Computed values

Compound & Space group & Case & expt. & Method & Remark & Result \\
\hline
S6Se2Sn3Ti & No. 156 & Sb_Sn center (site 3 of 3), substitution level 1/12 & - & HSE06+D3(BJ) & - & calculated electronic gap between occupied and empty levels 0.000 eV \\
Mo3Te4 & No. 148 & Ti_Mo center, substitution level 1/12 & - & hybrid DFT (HSE06) & - & calculated electronic gap between occupied and empty levels 0.000 eV \\
As5In8N3 & No. 25 & P_As center (site 1 of 3), substitution level 1/10 & - & DFT (r2SCAN) & - & calculated electronic gap between occupied and empty levels 0.000 eV \\
NiO6OsTl2 & No. 225 & Cr_Ni center, substitution level 1/4 & - & r²SCAN+rVV10 & not the ground state & calculated electronic gap between occupied and empty levels 0.000 eV \\
SeSnTe & - & ultrathin sheet & - & DFT-LDA & - & calculated electronic gap between occupied and empty levels 0.000 eV \\
Cl5Cs2MoO & No. 107 & N_O center, substitution level 1/4 & - & RS-DDH & - & calculated electronic gap between occupied and empty levels 3.221 eV; net magnetic moment of the simulation cell (spin only) 3 μB; maximum local spin moment 0.509 μB \\
C2Ge7Si7 & No. 1 & - & - & MS2 & - & calculated electronic gap between occupied and empty levels 0.000 eV \\
N7Nb3Ta4 & No. 187 & - & - & r²SCAN+D3(BJ)-ATM & - & calculated electronic gap between occupied and empty levels 0.000 eV \\
Co12GaSi6Zr2 & No. 6 & dopants far apart & - & hybrid DFT (HSE06) & - & calculated electronic gap between occupied and empty levels 0.000 eV \\
Ga3InN4 & No. 156 & Va_Ga^{0} center (site 1 of 6), supercell size: 48 atoms & - & DD-RSH-CAM & - & calculated electronic gap between occupied and empty levels 0.674 eV; net magnetic moment of the simulation cell (spin only) 3 μB; maximum local spin moment 0.652 μB \\
stannite Cu2ZnSiTe4 & I-42m & Se substituting for Te, 1 in 16 & undoped Cu2ZnSiTe4 (stannite, I-42m): band gap 1.47 eV (300 K, direct) & DFT (PBEsol) & - & calculated electronic gap between occupied and empty levels 0.174 eV; calculated maximum bandgap in the neighbourhood of the Fermi energy 0.267 eV \\
CdSe2Te3Zn4 & No. 8 & Sb_Te center (next to 3 Cd and 1 Zn), substitution level 1/9 & - & DFT (r2SCAN) & doubtful: the moment doesn't fit the electron count, so bands are partly filled on this k-mesh & calculated electronic gap between occupied and empty levels 0.000 eV \\
In3PSb2 & No. 156 & Se_P center (site 2 of 2), substitution level 1/6 & - & vdW-DF3-opt2 & - & calculated electronic gap between occupied and empty levels 0.000 eV \\
stannite-type copper cadmium tin selenide & - & - & - & hybrid DFT (HSE06) & - & calculated electronic gap between occupied and empty levels 0.682 eV \\
As2GaIn4Sb3 & No. 119 & In_Sb^{0} center (site 1 of 2), supercell size: 30 atoms & - & hybrid DFT (HSE06) & - & calculated electronic gap between occupied and empty levels 0.000 eV \\
Ir3In7 & Im-3m & Cu substituting for Ir, 1 in 12 & - & hybrid DFT (HSE06) & - & calculated electronic gap between occupied and empty levels 0.000 eV \\
Sn5Ge5Si6 & P1 & - & - & hybrid DFT (HSE06) & - & calculated electronic gap between occupied and empty levels 0.023 eV \\
hexagonal chromium disilicide & - & Bi_Cr center, substitution level 1/9 & - & hybrid DFT (HSE06) & - & calculated electronic gap between occupied and empty levels 0.000 eV \\
WMo2S3Se3 & P3m1 & V substituting for Mo (next to 3 S and 3 Se), 1 in 8 & - & HSE06+D3(BJ) & - & calculated electronic gap between occupied and empty levels 0.000 eV \\
Br6NaRb2Sc & No. 87 & Br_i^{0} center, supercell size: 30 atoms & - & DD-RSH-CAM & - & calculated electronic gap between occupied and empty levels 3.205 eV; net magnetic moment of the simulation cell (spin only) 1 μB; maximum local spin moment 0.426 μB \\
AsCuIn2Se2 & No. 119 & Br_Se center, substitution level 1/10 & - & DFT (PBEsol) & - & calculated electronic gap between occupied and empty levels 0.000 eV \\
CrFeSi & F-43m & In substituting for Si, 1 in 16 & - & DFT (r2SCAN) & - & calculated electronic gap between occupied and empty levels 0.000 eV \\
As4In7N2P & No. 44 & - & - & DFT (r2SCAN) & - & calculated electronic gap between occupied and empty levels 0.000 eV \\
Al6Ge5 & No. 167 & Co_Al center, substitution level 1/24 & - & DFT-LDA & - & calculated electronic gap between occupied and empty levels 0.000 eV \\
Ge4Si7Sn & No. 156 & - & - & GFN1-xTB (tight binding) & - & calculated electronic gap between occupied and empty levels 0.100 eV \\
AlN7Sc6 & No. 139 & Zr_Sc center (site 1 of 3), Zr doping level: 8.33% & - & DFT (PBEsol) & - & calculated electronic gap between occupied and empty levels 0.000 eV \\
chalcopyrite cadmium tin diarsenide & - & Y_Cd center, substitution level 1/8 & - & DFT-LDA & - & calculated electronic gap between occupied and empty levels 0.000 eV \\
In4Al4As3Sb5 & Fmm2 & neutral As-on-Al antisite (next to 2 As and 2 Sb), 32-atom cell & - & DFT (PBEsol) & - & calculated electronic gap between occupied and empty levels 0.000 eV \\
Hf2S3Se3Sn & No. 156 & Pb_Sn center, substitution level 1/4 & - & HSE06+D3(BJ) & doubtful: the k-mesh, or the interpolation on it, may be too coarse & calculated electronic gap between occupied and empty levels 0.060 eV \\
Pb7SSe4Te2 & No. 42 & In_Pb center (site 3 of 7), substitution level 1/14 & - & hybrid DFT (HSE06) & - & calculated electronic gap between occupied and empty levels 0.000 eV \\
CdHg3Se4 & No. 31 & I_Se center (site 1 of 3), substitution level 1/16 & - & DFT (r2SCAN) & - & calculated electronic gap between occupied and empty levels 0.000 eV \\
λ-manganese(IV) oxide & - & Va_O^{0} center, supercell size: 24 atoms & - & hybrid DFT (HSE06) & not the ground state & calculated electronic gap between occupied and empty levels 0.905 eV; net magnetic moment of the simulation cell (spin only) 24 μB; maximum local spin moment 3.053 μB \\